DFT results

With GGA-PBEsol, we obtain for AuCuSn2(010) in Pnnm (10.9 Å thick film) a mean nearest-neighbour (NN) spacing of 2.647 Å, a slab thickness d between the centres of the outermost atoms of 9.345 Å and a shortest interatomic distance d_min of 2.602 Å.